Calculated properties

| Formula | Space group | Case | Functional | Result |
|---|---|---|---|---|
| ScCuSe2 | R-3m | - | HSE06 | elastic tensor component C33 192.3 GPa; elastic tensor component C44 1.51 GPa; isotropic Poisson ratio (VRH) 0.405 |
| ZrHfSi | I4/mmm, #139 | lattice fixed to that of ZrTiSi | r²SCAN | elastic tensor component C33 383.4 GPa; elastic tensor component C44 94.73 GPa; isotropic Poisson ratio (VRH) 0.300 |
| MgCdS2 | P-4m2, #115 | - | PBEsol | elastic tensor component C33 69.98 GPa; elastic tensor component C44 26.41 GPa; isotropic Poisson ratio (VRH) 0.366; longitudinal sound speed in the polycrystalline material 4.857 km s⁻¹; polycrystalline transverse sound velocity 2.236 km s⁻¹; Debye temperature from elastic wave velocities 261.7 K |
| CSi4 | I4_1/amd, #141 | - | r²SCAN | elastic tensor component C33 230.5 GPa; elastic tensor component C44 104.0 GPa; isotropic Poisson ratio (VRH) 0.223; calculated Vickers hardness (empirical relation) 12.50 GPa; longitudinal sound speed in the polycrystalline material 9.417 km s⁻¹; polycrystalline transverse sound velocity 5.621 km s⁻¹ |
| Y2Co3RuGe4 | P-4m2, #115 | - | PBEsol | elastic tensor component C33 218.0 GPa; elastic tensor component C44 78.54 GPa; maximum spin magnetic moment on a single atom 0.354 Bohr magnetons; isotropic Poisson ratio (VRH) 0.298; longitudinal sound speed in the polycrystalline material 5.350 km s⁻¹; polycrystalline transverse sound velocity 2.870 km s⁻¹ |
| Zr4TiC4 | I4/m, #87 | - | r²SCAN | elastic tensor component C33 420.8 GPa; elastic tensor component C44 124.2 GPa; isotropic Poisson ratio (VRH) 0.204; longitudinal sound speed in the polycrystalline material 7.792 km s⁻¹; polycrystalline transverse sound velocity 4.751 km s⁻¹; Debye temperature from elastic wave velocities 648.3 K |
| Pd5GeP | P4/mmm | - | r²SCAN | elastic tensor component C33 243.6 GPa; elastic tensor component C44 45.21 GPa; isotropic Poisson ratio (VRH) 0.374; longitudinal sound speed in the polycrystalline material 4.894 km s⁻¹; polycrystalline transverse sound velocity 2.198 km s⁻¹; Debye temperature from elastic wave velocities 299.8 K |
| CaSnCl6 | R-3 | - | r²SCAN | elastic tensor component C33 45.68 GPa; elastic tensor component C44 20.28 GPa; isotropic Poisson ratio (VRH) 0.248; longitudinal sound speed in the polycrystalline material 3.755 km s⁻¹; polycrystalline transverse sound velocity 2.173 km s⁻¹; Debye temperature from elastic wave velocities 240.9 K |
| CaCo2Ga2 | I4/mmm, #139 | - | r²SCAN | elastic tensor component C33 119.1 GPa; elastic tensor component C44 39.92 GPa; isotropic Poisson ratio (VRH) 0.300; longitudinal sound speed in the polycrystalline material 4.892 km s⁻¹; polycrystalline transverse sound velocity 2.614 km s⁻¹; Debye temperature from elastic wave velocities 342.2 K |
| ZnAl2HfN4 | I-42m, #121 | - | optPBE-vdW | elastic tensor component C33 253.7 GPa; elastic tensor component C44 95.86 GPa; isotropic Poisson ratio (VRH) 0.306; longitudinal sound speed in the polycrystalline material 6.635 km s⁻¹; polycrystalline transverse sound velocity 3.505 km s⁻¹; Debye temperature from elastic wave velocities 507.1 K |
| Sc5Zn4Al | P4/mmm, #123 | - | r²SCAN | elastic tensor component C33 111.5 GPa; elastic tensor component C44 79.63 GPa; isotropic Poisson ratio (VRH) 0.245; longitudinal sound speed in the polycrystalline material 5.717 km s⁻¹; polycrystalline transverse sound velocity 3.324 km s⁻¹; Debye temperature from elastic wave velocities 414.2 K |
| MgAl2GeN4 | I-42m, #121 | - | HSE06 | elastic tensor component C33 255.8 GPa; elastic tensor component C44 170.8 GPa; isotropic Poisson ratio (VRH) 0.260; longitudinal sound speed in the polycrystalline material 9.318 km s⁻¹; polycrystalline transverse sound velocity 5.307 km s⁻¹; Debye temperature from elastic wave velocities 789.9 K |